Relaxed structures from a DFT study of these cases:
- N on Si's site with added H near the interface of SiO2 on Si(001) (model 3)
- N on Si's site near the interface of SiO2 on Si(001) (model 3)

They can include metastable forms and reference structures, such as a clean host or a free molecule. Learned potentials proposed many of the starting structures, and made any amorphous part.

A periodic cell (H6NO69Si132, charge +1), relaxed in r2SCAN:
208
Lattice="10.8886 0 0 0 10.8886 0 0.5359 0.1607 30.0152" pbc="T T T"
O 8.309 2.679 0.246
O 2.804 8.168 0.171
Si 4.384 4.094 0.607
Si 1.652 7.071 0.619
Si 3.927 9.289 0.641
Si 1.291 1.255 0.717
Si 9.133 9.088 0.739
Si 7.231 1.54 0.769
Si 9.429 3.749 0.824
Si 7.443 7.359 0.771
Si 2.808 5.38 1.86
Si 5.65 2.75 2.047
Si 8.312 5.493 1.97
Si 0.072 8.179 1.977
Si 5.566 8.179 1.961
Si 2.82 10.894 1.99
Si 8.273 10.817 2.105
Si 10.913 2.577 2.175
Si 4.21 1.365 3.347
Si 1.467 4.05 3.333
Si 4.201 6.733 3.278
Si 6.959 4.137 3.4
Si 9.689 6.765 3.396
Si 1.434 9.54 3.362
Si 6.822 9.535 3.434
Si 9.603 1.24 3.529
Si 2.827 2.706 4.72
Si 5.531 5.433 4.737
Si 2.825 8.12 4.655
Si 8.249 8.131 4.728
Si 8.26 2.707 4.771
Si 0.134 5.397 4.756
Si 0.113 10.816 4.833
Si 5.506 10.9 4.791
Si 1.467 1.341 6.123
Si 6.888 1.365 6.138
Si 9.643 4.039 6.124
Si 4.18 4.068 6.103
Si 1.488 6.784 6.09
Si 6.884 6.779 6.119
Si 4.14 9.483 6.09
Si 9.601 9.468 6.142
Si 5.528 2.717 7.486
Si 10.981 2.676 7.503
Si 2.826 5.429 7.479
Si 8.25 5.39 7.467
Si 5.507 8.142 7.479
Si 10.984 8.111 7.47
Si 2.794 10.839 7.475
Si 8.249 10.866 7.489
Si 4.163 1.333 8.802
Si 1.46 4.054 8.831
Si 9.613 6.752 8.814
Si 6.871 9.505 8.838
Si 9.609 1.319 8.889
Si 6.898 4.043 8.877
Si 4.154 6.789 8.889
Si 1.424 9.487 8.858
Si 2.823 2.682 10.176
Si 5.546 5.425 10.229
Si 10.96 5.393 10.174
Si 8.251 8.118 10.16
Si 5.495 10.878 10.176
Si 8.232 2.659 10.276
Si 2.757 8.146 10.268
Si 10.962 10.827 10.254
Si 1.48 1.33 11.556
Si 6.825 1.265 11.623
Si 4.181 4.03 11.552
Si 9.632 4.063 11.582
Si 1.353 6.739 11.6
Si 6.917 6.804 11.58
Si 9.57 9.431 11.59
Si 4.138 9.574 11.578
Si 11.017 2.683 12.892
Si 2.791 5.382 12.869
Si 5.541 8.222 12.873
Si 5.492 2.675 12.981
Si 8.276 5.435 12.958
Si 10.809 8.02 13.026
Si 8.132 10.688 12.961
Si 2.8 10.916 13.015
Si 9.538 1.275 14.068
Si 4.174 6.818 14.099
Si 1.403 9.39 14.2
Si 1.487 4.041 14.29
Si 6.897 4.071 14.259
Si 4.159 1.4 14.47
Si 6.806 9.377 14.525
Si 9.429 6.728 14.601
Si 5.784 5.775 15.436
Si 10.893 10.806 15.384
Si 8.367 2.694 15.501
Si 2.873 8.157 15.528
Si 11.054 5.399 15.682
Si 3.046 3.044 15.813
Si 5.572 10.94 15.802
O 1.107 1.008 15.989
Si 7.405 7.44 16.034
Si 10.035 3.672 16.866
Si 4.233 4.785 16.865
Si 1.773 6.634 16.892
Si 7.27 1.285 16.974
Si 4.241 9.408 16.967
Si 0.81 2.072 17.167
O 2.316 2.645 17.332
O 3.004 5.707 17.454
Si 9.889 10.536 17.498
O 8.394 0.229 17.612
N 7.178 7.536 17.873
H 3.361 10.091 17.967
O 6.83 2.272 18.195
O 4.939 4.12 18.157
O 1.059 7.365 18.165
H 9.601 3.937 18.256
O 10.947 0.928 18.351
Si 5.783 8.423 18.433
O 10.044 9.218 18.395
O 7.426 4.877 18.66
Si 6.33 3.679 18.821
O 9.508 6.636 18.834
Si 7.9 6.399 19.038
Si 10.631 7.793 18.97
O 6.171 9.824 19.22
O 5.074 7.46 19.562
Si 10.938 1.169 20.061
O 0.857 2.544 20.227
O 5.968 3.361 20.349
O 9.394 1.198 20.534
O 11.076 8.1 20.492
O 4.865 0.925 20.571
O 7.667 6.531 20.654
Si 5.734 10.456 20.654
O 0.757 10.739 20.658
O 3.37 3.007 20.867
Si 4.862 2.457 21.114
Si 4.644 7.718 21.115
O 1.639 4.95 21.231
Si 1.851 3.33 21.294
O 3.117 7.232 21.337
O 4.867 9.306 21.414
Si 10.998 9.432 21.411
O 7.097 10.876 21.402
Si 8.644 0.26 21.671
O 9.427 9.736 21.655
O 5.573 6.849 22.107
Si 2.372 6.06 22.181
Si 7.069 6.238 22.159
O 7.036 4.668 22.598
O 5.311 2.584 22.661
O 1.42 2.697 22.714
O 0.869 9.215 22.798
O 3.475 5.229 23.023
O 8.796 0.983 23.086
O 1.365 6.707 23.26
O 7.875 7.036 23.308
H 1.761 3.053 23.541
Si 6.26 3.577 23.538
Si 0.766 8.053 23.93
O 10.137 7.754 24.311
O 7.254 2.63 24.391
Si 8.086 1.244 24.516
O 5.34 4.389 24.592
Si 3.905 5.124 24.578
Si 8.669 7.261 24.704
O 7.152 10.853 24.911
O 2.734 4.213 25.242
O 1.529 8.557 25.235
O 4.024 6.579 25.263
O 8.742 5.854 25.521
O 9.296 1.437 25.561
O 8.019 8.434 25.62
O 5.478 8.79 25.664
Si 6.892 9.571 25.893
H 2.858 10.606 25.898
O 0.766 2.677 26.084
Si 4.569 7.634 26.376
Si 2.199 9.413 26.44
Si 10.182 2.236 26.643
Si 2.038 3.567 26.553
O 9.402 3.625 26.976
Si 8.99 5.2 26.99
O 3.315 8.395 27.069
O 3.123 2.618 27.278
O 5.326 4.102 27.385
O 6.911 10.161 27.407
O 1.61 4.761 27.547
O 5.424 6.78 27.462
O 1.079 9.892 27.513
O 5.344 1.4 27.734
O 10.192 6.042 27.706
O 7.62 5.335 27.827
O 10.416 1.188 27.865
Si 4.564 2.792 27.984
Si 6.031 5.405 28.071
Si 6.137 0.198 28.491
Si 0.584 5.501 28.552
Si 11.052 10.738 28.554
O 9.924 9.747 29.184
O 1.398 6.683 29.294
O 5.099 10.153 29.315
H 7.674 7.282 29.357
O 7.202 0.905 29.474
O 4.396 3.1 29.568
O 10.904 4.417 29.602
O 5.742 5.336 29.674
O 1.024 0.29 29.845
H 2.351 2.387 29.769

A periodic cell (H6NO69Si132, charge +1), relaxed in r2SCAN:
208
Lattice="10.8886 0 0 0 10.8886 0 0.5359 0.1607 30.0152" pbc="T T T"
O 2.809 8.229 0.146
O 8.274 2.74 0.251
Si 4.376 4.064 0.563
Si 1.674 7.123 0.596
Si 3.938 9.346 0.597
Si 1.278 1.295 0.675
Si 7.421 7.405 0.741
Si 9.136 9.108 0.692
Si 7.224 1.577 0.77
Si 9.363 3.811 0.88
Si 2.805 5.398 1.8
Si 2.809 0.056 1.946
Si 0.058 8.204 1.942
Si 5.547 8.225 1.925
Si 5.61 2.751 2.036
Si 8.234 5.544 1.982
Si 10.887 2.606 2.144
Si 8.275 10.843 2.063
Si 4.168 6.772 3.226
Si 4.169 1.395 3.327
Si 1.435 4.097 3.275
Si 1.401 9.589 3.309
Si 6.883 4.181 3.38
Si 9.649 6.812 3.36
Si 6.796 9.585 3.382
Si 9.574 1.276 3.497
Si 2.779 8.159 4.594
Si 5.469 0.045 4.745
Si 8.209 2.748 4.719
Si 2.78 2.754 4.667
Si 0.091 5.435 4.697
Si 5.468 5.482 4.708
Si 8.205 8.181 4.673
Si 10.963 10.851 4.794
Si 1.428 6.831 6.026
Si 4.089 9.527 6.026
Si 1.416 1.396 6.062
Si 6.831 1.413 6.082
Si 4.111 4.119 6.057
Si 9.586 4.092 6.061
Si 6.833 6.839 6.058
Si 9.536 9.513 6.087
Si 10.921 2.729 7.43
Si 5.461 2.763 7.421
Si 8.189 5.449 7.396
Si 2.751 5.476 7.42
Si 10.907 8.146 7.399
Si 5.449 8.194 7.412
Si 2.74 10.892 7.401
Si 8.181 10.914 7.428
Si 4.088 1.391 8.74
Si 1.339 9.545 8.747
Si 9.543 1.377 8.798
Si 1.38 4.107 8.771
Si 6.823 4.109 8.787
Si 4.081 6.85 8.8
Si 9.541 6.796 8.763
Si 6.789 9.566 8.778
Si 2.732 2.731 10.114
Si 10.883 5.431 10.13
Si 5.454 5.478 10.134
Si 2.658 8.205 10.138
Si 8.167 8.175 10.087
Si 5.404 10.939 10.118
Si 10.895 10.888 10.149
Si 8.168 2.732 10.158
Si 1.383 1.373 11.492
Si 6.757 1.385 11.496
Si 4.074 4.103 11.472
Si 9.546 4.083 11.522
Si 1.284 6.821 11.503
Si 6.813 6.85 11.475
Si 9.507 9.513 11.479
Si 3.973 9.637 11.461
Si 5.358 8.259 12.685
Si 2.697 5.476 12.803
Si 8.186 5.476 12.842
Si 8.076 10.827 12.793
Si 10.911 2.681 12.865
Si 5.415 2.771 12.867
Si 10.776 8.129 12.907
Si 2.667 10.955 12.969
Si 9.49 1.253 14.123
Si 4.071 6.898 14.062
Si 1.398 4.074 14.22
Si 6.777 4.183 14.18
Si 1.245 9.492 14.242
Si 6.665 9.506 14.153
Si 4.095 1.466 14.316
Si 9.372 6.827 14.38
Si 8.161 2.729 15.419
Si 5.723 5.913 15.407
Si 7.396 7.713 15.547
Si 2.76 8.219 15.508
Si 5.49 0.086 15.615
Si 10.954 5.531 15.595
Si 10.466 10.521 15.566
Si 2.997 3.068 15.686
Si 10.096 3.549 16.323
O 0.435 0.453 16.72
Si 7.137 1.257 16.932
Si 4.21 4.818 16.863
Si 1.708 6.667 16.903
Si 4.197 9.479 16.868
O 2.198 2.39 16.981
N 7.476 8.5 17.137
Si 8.837 9.621 17.207
Si 0.673 1.939 17.291
O 2.919 5.687 17.416
O 8.274 0.238 17.54
H 3.381 10.194 17.894
O 6.61 2.199 18.14
Si 6.009 8.674 18.124
O 4.993 4.26 18.165
O 0.919 7.301 18.17
O 9.829 9.088 18.38
O 0.375 1.923 18.855
Si 6.266 3.591 18.899
O 7.526 4.623 18.929
O 9.42 6.561 19.041
Si 10.511 7.76 19.028
O 6.242 10.006 19.06
O 5.574 7.476 19.176
H 9.869 4.193 19.711
Si 8.821 5.215 19.752
Si 10.908 1.444 20.346
O 5.822 3.202 20.387
O 11.061 8.201 20.483
O 4.718 0.757 20.597
O 9.298 1.328 20.555
Si 5.761 10.415 20.564
Si 5.059 7.509 20.749
O 0.651 10.864 20.656
O 3.278 2.84 21.017
O 3.544 6.954 20.99
Si 4.77 2.269 21.2
O 5.122 9.072 21.211
O 0.611 2.592 21.294
O 8.445 5.595 21.27
Si 10.909 9.548 21.379
O 7.033 10.973 21.363
O 1.79 4.939 21.478
Si 8.577 0.349 21.643
O 6.057 6.602 21.613
O 9.323 9.803 21.594
Si 1.951 3.341 21.791
Si 2.697 6.127 22.119
Si 7.291 5.892 22.367
O 5.305 2.317 22.722
O 0.707 9.357 22.817
O 6.87 4.476 23.001
O 8.747 1.051 23.074
O 3.763 5.381 23.077
O 1.771 7.041 23.066
O 2.163 2.946 23.343
O 7.827 6.915 23.497
Si 6.084 3.29 23.764
Si 0.849 8.111 23.845
H 1.402 2.804 23.913
O 10.289 7.491 24.195
Si 8.154 1.173 24.567
O 7.114 2.403 24.635
Si 3.933 5.123 24.66
O 5.029 3.951 24.784
Si 8.819 7.142 24.758
O 7.408 10.677 24.951
O 1.522 8.618 25.206
O 4.419 6.527 25.28
O 2.579 4.674 25.42
O 9.432 1.474 25.505
O 8.859 5.72 25.547
O 8.274 8.328 25.741
O 5.697 8.747 25.771
H 2.963 10.577 25.91
Si 7.13 9.468 25.99
O 0.848 2.753 26.057
Si 4.751 7.603 26.429
Si 2.288 9.376 26.415
Si 10.29 2.234 26.634
Si 2.098 3.664 26.58
Si 9.105 5.15 27.038
O 3.405 8.321 26.983
O 3.303 2.704 27.06
O 9.478 3.567 27.081
O 5.55 4.106 27.412
O 1.208 9.836 27.545
O 7.081 10.149 27.471
O 10.344 6.019 27.639
O 5.534 6.796 27.606
O 5.427 1.393 27.67
O 10.552 1.147 27.809
O 1.682 4.574 27.838
Si 4.684 2.815 27.889
O 7.775 5.381 27.919
Si 6.181 5.411 28.146
Si 6.205 0.204 28.462
Si 11.138 10.694 28.53
Si 0.64 5.516 28.618
O 9.967 9.735 29.135
O 1.448 6.755 29.257
H 7.648 7.342 29.328
O 5.129 10.174 29.262
O 7.212 0.944 29.476
O 4.4 3.115 29.469
H 2.316 2.411 29.692
O 10.835 4.595 29.731
O 5.849 5.294 29.738
O 1.047 0.268 29.856

A periodic cell (H6NO69Si132, net moment 1 μB), relaxed in r2SCAN:
208
Lattice="10.8886 0 0 0 10.8886 0 0.5359 0.1607 30.0152" pbc="T T T"
O 8.308 2.69 0.242
O 2.8 8.181 0.155
Si 4.39 4.094 0.629
Si 1.647 7.087 0.606
Si 3.925 9.304 0.62
Si 1.287 1.278 0.717
Si 9.132 9.096 0.732
Si 7.236 1.55 0.775
Si 9.426 3.764 0.814
Si 7.442 7.371 0.761
Si 2.802 5.391 1.846
Si 5.563 8.193 1.941
Si 2.821 0.019 1.973
Si 8.309 5.505 1.958
Si 0.072 8.191 1.968
Si 5.657 2.753 2.058
Si 8.28 10.826 2.099
Si 10.913 2.601 2.169
Si 4.209 1.368 3.339
Si 1.466 4.067 3.324
Si 4.2 6.745 3.259
Si 1.437 9.551 3.346
Si 6.965 4.149 3.394
Si 9.69 6.773 3.381
Si 6.82 9.545 3.417
Si 9.609 1.252 3.516
Si 2.825 8.129 4.636
Si 2.826 2.715 4.701
Si 0.132 5.408 4.743
Si 5.529 5.445 4.719
Si 8.247 8.139 4.706
Si 8.263 2.715 4.759
Si 0.117 10.825 4.816
Si 5.505 10.904 4.777
Si 1.469 1.349 6.102
Si 6.887 1.371 6.117
Si 9.645 4.047 6.108
Si 4.179 4.075 6.081
Si 1.487 6.793 6.071
Si 6.886 6.789 6.097
Si 4.14 9.488 6.073
Si 9.6 9.475 6.117
Si 8.249 5.399 7.443
Si 10.98 8.117 7.445
Si 5.526 2.722 7.46
Si 10.982 2.679 7.479
Si 2.824 5.433 7.454
Si 5.509 8.147 7.456
Si 2.794 10.846 7.452
Si 8.249 10.871 7.463
Si 4.164 1.337 8.778
Si 1.46 4.055 8.805
Si 6.896 4.05 8.844
Si 9.612 6.757 8.79
Si 1.421 9.494 8.826
Si 6.874 9.509 8.812
Si 9.607 1.323 8.86
Si 4.157 6.791 8.857
Si 2.82 2.683 10.149
Si 10.958 5.391 10.144
Si 8.246 8.118 10.136
Si 5.498 10.881 10.148
Si 8.23 2.671 10.237
Si 5.546 5.427 10.198
Si 2.761 8.151 10.222
Si 10.954 10.826 10.219
Si 1.472 1.324 11.517
Si 4.184 4.032 11.52
Si 1.363 6.744 11.549
Si 4.142 9.566 11.536
Si 6.833 1.279 11.585
Si 9.622 4.069 11.551
Si 6.913 6.799 11.555
Si 9.566 9.431 11.559
Si 10.998 2.672 12.844
Si 2.793 5.389 12.826
Si 5.532 8.215 12.843
Si 5.491 2.68 12.947
Si 8.277 5.441 12.938
Si 8.141 10.711 12.92
Si 10.831 8.02 12.969
Si 2.791 10.893 12.957
Si 9.562 1.262 14.053
Si 4.164 6.83 14.089
Si 1.461 4.051 14.212
Si 6.914 4.065 14.242
Si 1.395 9.398 14.159
Si 4.139 1.38 14.396
Si 9.451 6.746 14.545
Si 6.786 9.404 14.456
Si 5.727 5.721 15.406
Si 10.794 10.676 15.385
Si 8.359 2.662 15.476
Si 2.833 8.141 15.516
Si 11.032 5.366 15.633
Si 2.995 3.009 15.694
Si 5.528 10.936 15.753
O 0.969 0.755 16.183
Si 7.898 7.968 16.155
Si 10.057 3.602 16.802
Si 4.21 4.701 16.798
Si 7.265 1.222 16.936
Si 1.759 6.567 16.869
Si 4.214 9.396 16.937
Si 9.275 9.707 16.944
Si 0.792 1.971 17.236
O 2.299 2.597 17.168
O 2.999 5.63 17.403
O 8.333 10.968 17.452
N 7.141 7.513 17.853
H 3.343 10.1 17.928
O 4.936 3.964 18.039
O 6.883 2.193 18.201
H 9.587 3.958 18.159
O 1.062 7.238 18.177
O 10.065 9.131 18.267
Si 5.748 8.399 18.412
O 0.344 1.261 18.607
O 7.375 4.844 18.62
Si 6.323 3.606 18.77
O 9.483 6.577 18.788
Si 10.615 7.745 18.917
Si 7.876 6.359 18.993
O 6.129 9.812 19.196
O 5.048 7.451 19.564
Si 10.956 1.24 20.186
O 5.92 3.357 20.305
O 11.046 8.092 20.439
O 9.362 1.189 20.539
O 4.828 0.932 20.551
O 7.665 6.493 20.618
Si 5.707 10.469 20.625
O 0.726 2.585 20.758
O 0.716 10.75 20.756
O 3.339 3.015 20.936
Si 4.835 2.46 21.108
Si 4.654 7.734 21.122
O 1.652 4.966 21.425
O 3.137 7.244 21.396
O 4.849 9.324 21.405
Si 10.935 9.409 21.377
O 7.057 10.899 21.387
Si 8.621 0.231 21.628
Si 1.884 3.348 21.574
O 9.349 9.675 21.597
Si 7.097 6.245 22.132
O 5.62 6.901 22.114
Si 2.429 6.09 22.289
O 5.338 2.585 22.646
O 7.037 4.68 22.586
O 0.765 9.155 22.787
O 8.811 0.888 23.082
O 1.724 2.801 23.081
O 3.579 5.273 23.088
O 7.949 7.024 23.273
O 1.477 6.738 23.415
Si 6.293 3.568 23.52
H 2.155 3.247 23.817
Si 0.773 8.076 23.979
O 7.312 2.621 24.346
O 10.183 7.686 24.437
Si 8.12 1.225 24.491
O 5.406 4.352 24.631
Si 3.992 5.124 24.635
Si 8.675 7.243 24.704
O 7.156 10.87 24.938
O 1.541 8.703 25.233
O 2.805 4.22 25.295
O 4.103 6.565 25.34
O 9.332 1.433 25.539
O 8.674 5.836 25.531
O 8.005 8.429 25.596
O 5.475 8.822 25.718
Si 6.906 9.581 25.903
H 2.943 10.658 26.01
O 0.784 2.702 26.124
Si 4.592 7.654 26.435
Si 2.232 9.463 26.476
Si 10.191 2.24 26.634
Si 2.062 3.577 26.584
O 9.387 3.615 26.969
Si 8.975 5.188 26.987
O 3.305 8.389 27.094
O 3.134 2.617 27.317
O 5.311 4.141 27.415
O 6.946 10.167 27.423
O 5.455 6.826 27.54
O 1.641 4.782 27.568
O 1.109 9.924 27.555
O 5.381 1.427 27.728
O 10.195 6.034 27.673
O 10.407 1.196 27.866
O 7.63 5.325 27.867
Si 4.583 2.806 28.001
Si 6.043 5.426 28.111
Si 6.153 0.209 28.485
Si 0.581 5.516 28.541
Si 11.045 10.757 28.566
O 9.918 9.752 29.176
O 1.373 6.709 29.288
H 7.681 7.298 29.344
O 5.091 10.17 29.291
O 7.204 0.906 29.488
O 4.421 3.092 29.589
O 10.897 4.432 29.59
O 5.759 5.339 29.713
H 2.348 2.391 29.751
O 0.982 0.318 29.878

A periodic cell (H6NO69Si132, net moment 1 μB), relaxed in r2SCAN:
208
Lattice="10.8886 0 0 0 10.8886 0 0.5359 0.1607 30.0152" pbc="T T T"
O 2.808 8.186 0.142
O 8.32 2.7 0.238
Si 1.656 7.101 0.61
Si 3.923 9.314 0.61
Si 1.281 1.268 0.714
Si 4.39 4.101 0.676
Si 7.452 7.364 0.743
Si 9.135 9.086 0.727
Si 7.244 1.57 0.781
Si 9.441 3.757 0.831
Si 2.802 5.404 1.851
Si 8.324 5.506 1.942
Si 5.574 8.196 1.907
Si 2.83 0.022 1.961
Si 0.085 8.202 1.96
Si 5.677 2.762 2.072
Si 8.295 10.83 2.076
Si 0.041 2.596 2.172
Si 4.221 6.753 3.236
Si 4.227 1.364 3.318
Si 1.481 4.068 3.308
Si 1.457 9.553 3.331
Si 6.995 4.155 3.387
Si 9.712 6.771 3.353
Si 6.834 9.545 3.378
Si 9.627 1.24 3.501
Si 2.852 8.131 4.609
Si 2.851 2.717 4.666
Si 8.292 2.712 4.736
Si 0.153 5.409 4.713
Si 5.557 5.455 4.689
Si 8.269 8.141 4.653
Si 5.528 10.9 4.741
Si 0.142 10.824 4.793
Si 4.21 4.074 6.031
Si 1.517 6.788 6.029
Si 6.924 6.798 6.048
Si 4.175 9.486 6.034
Si 1.502 1.353 6.057
Si 6.913 1.362 6.077
Si 9.679 4.045 6.071
Si 9.623 9.463 6.063
Si 0.138 2.684 7.429
Si 5.555 2.722 7.403
Si 2.861 5.426 7.4
Si 8.287 5.408 7.385
Si 5.556 8.149 7.405
Si 11.003 8.112 7.383
Si 2.832 10.852 7.395
Si 8.283 10.856 7.404
Si 4.201 1.338 8.721
Si 9.658 6.748 8.737
Si 1.451 9.493 8.735
Si 9.649 1.312 8.772
Si 1.511 4.048 8.756
Si 6.933 4.058 8.762
Si 4.209 6.781 8.779
Si 6.923 9.5 8.766
Si 2.866 2.675 10.105
Si 8.279 2.675 10.115
Si 5.584 5.413 10.126
Si 11.02 5.393 10.084
Si 2.804 8.15 10.097
Si 8.291 8.095 10.086
Si 11.002 10.827 10.127
Si 5.551 10.893 10.074
Si 9.675 4.031 11.435
Si 4.163 9.56 11.402
Si 1.506 1.306 11.451
Si 6.89 1.328 11.474
Si 4.24 4.022 11.468
Si 1.467 6.75 11.453
Si 6.95 6.759 11.492
Si 9.637 9.433 11.459
Si 5.524 8.208 12.698
Si 11.042 2.669 12.768
Si 8.332 5.346 12.831
Si 2.879 5.406 12.769
Si 10.97 8.053 12.84
Si 8.217 10.772 12.754
Si 5.575 2.695 12.897
Si 2.857 10.88 12.857
Si 9.614 1.258 13.99
Si 1.516 4.051 14.111
Si 4.266 6.809 14.056
Si 1.519 9.398 14.119
Si 6.82 9.487 14.165
Si 4.197 1.357 14.288
Si 6.983 4.033 14.261
Si 9.603 6.716 14.265
Si 10.79 10.591 15.25
Si 5.959 5.864 15.41
Si 7.775 7.731 15.428
Si 8.367 2.504 15.508
Si 11.054 5.325 15.535
Si 2.897 8.079 15.495
Si 3.04 2.981 15.569
Si 5.53 10.858 15.651
O 0.572 0.446 16.532
Si 10.055 3.567 16.724
Si 4.3 4.695 16.7
Si 1.772 6.499 16.812
O 2.266 2.374 16.916
Si 4.277 9.318 16.934
Si 7.204 1.019 16.982
Si 0.737 1.9 17.237
O 3.041 5.571 17.314
Si 8.258 8.843 17.475
O 7.918 10.476 17.512
H 3.355 10.118 17.796
O 4.98 3.888 17.933
O 9.811 8.739 17.978
H 9.566 3.987 18.058
O 1.028 7.089 18.145
O 6.92 2.134 18.195
N 7.254 7.839 18.553
Si 5.649 8.484 18.71
O 0.47 1.562 18.779
Si 6.308 3.55 18.779
O 7.252 4.905 18.758
Si 10.563 7.588 18.858
O 9.473 6.382 18.979
Si 7.868 6.347 19.282
O 5.776 9.98 19.373
O 4.894 7.512 19.786
Si 10.916 1.348 20.295
O 5.826 3.259 20.289
O 11.003 8.193 20.29
O 9.298 1.248 20.539
O 0.636 10.807 20.785
O 4.592 0.945 20.861
O 7.722 6.384 20.891
Si 5.548 10.544 20.868
O 3.24 3.142 20.982
O 0.594 2.636 21.056
Si 4.708 2.524 21.204
Si 10.842 9.433 21.313
O 6.974 0.136 21.446
Si 4.603 7.757 21.371
O 9.248 9.705 21.509
Si 8.559 0.281 21.627
O 1.552 5.02 21.634
O 3.077 7.305 21.645
Si 1.824 3.404 21.744
O 4.863 9.329 21.71
O 5.591 6.863 22.282
Si 7.077 6.228 22.356
Si 2.37 6.119 22.49
O 5.229 2.706 22.725
O 0.637 9.08 22.718
O 7.051 4.665 22.784
O 8.819 0.883 23.1
O 1.815 2.8 23.235
O 3.547 5.275 23.213
O 7.906 7.072 23.457
Si 6.247 3.554 23.649
O 1.435 6.766 23.63
H 2.271 3.245 23.956
Si 0.725 8.16 24.031
O 7.227 2.526 24.41
Si 8.115 1.177 24.517
O 10.159 7.81 24.592
O 5.394 4.35 24.773
Si 3.981 5.119 24.753
Si 8.682 7.266 24.858
O 7.198 10.78 24.937
O 1.552 8.94 25.159
O 2.8 4.197 25.382
O 4.081 6.568 25.43
O 9.314 1.431 25.568
O 8.735 5.816 25.591
O 7.979 8.377 25.808
O 5.452 8.834 25.773
Si 6.895 9.565 25.974
H 3.005 10.756 26.118
O 0.745 2.701 26.182
Si 4.554 7.684 26.499
Si 2.235 9.564 26.482
Si 10.151 2.236 26.681
Si 2.019 3.572 26.651
O 9.346 3.602 27.039
Si 8.948 5.175 27.061
O 3.243 8.426 27.093
O 3.073 2.615 27.41
O 5.208 4.199 27.474
O 1.089 9.979 27.549
O 6.928 10.225 27.454
O 1.601 4.818 27.577
O 5.402 6.877 27.632
O 5.361 1.481 27.742
O 10.136 6.029 27.786
O 10.353 1.201 27.916
O 7.563 5.324 27.867
Si 4.535 2.833 28.055
Si 5.99 5.459 28.16
Si 6.122 0.26 28.504
Si 0.566 5.527 28.587
Si 11.018 10.762 28.585
O 9.909 9.725 29.165
O 1.365 6.729 29.304
H 7.707 7.293 29.323
O 5.055 10.209 29.282
O 7.176 0.942 29.506
O 4.409 3.092 29.649
O 10.95 4.41 29.632
H 2.326 2.361 29.723
O 5.758 5.351 29.766
O 0.945 0.304 29.91
